Calculated properties

r²SCAN+rVV10 gives Ag1 Li1 Te1 (P4/nmm) a share of the positive part of the expansion at 300 K that modes with a negative Grüneisen parameter cancel, by r2SCAN of 0.0 %. DFT (r2SCAN) predicts that Li2MgBr4 (Pmn21) has a share of the positive part of the expansion at 300 K that modes with a negative Grüneisen parameter cancel, by r2SCAN of 2 %. DFT (r2SCAN) predicts that Br1 Rh1 Te1 (Pnma) has a share of the positive part of the expansion at 300 K that modes with a negative Grüneisen parameter cancel, by r2SCAN of 1 %, a lowest thermal expansion in any direction at 300 K by r2SCAN of -0.7 10⁻⁶/K, a highest thermal expansion in any direction at 300 K by r2SCAN of 40.5 10⁻⁶/K and a thermal expansion along the least expanding axis at 300 K by r2SCAN of -0.7 10⁻⁶/K. DFT (r2SCAN) predicts that Na24BeTe7F12 (P-43m) has a share of the positive part of the expansion at 300 K that modes with a negative Grüneisen parameter cancel, by r2SCAN of 0.0 % and a product of Young's modulus and the square of r2SCAN's mean linear expansion at 300 K of 62.8 J/(m³ K²).